DFT results

F-adsorbed GaAs(110) (θ = 17.7 F/nm², initially adsorbate-free surface), reaction F(g) → F(surface), 1.35 nm² supercell / RPBE//r2SCAN+rVV10 (remark: r2SCAN+rVV10 missed its lab check on metals; a rebuilt layer, which a real surface needn't reach) / mean reaction energy (from zero up to this coverage): -3.95 eV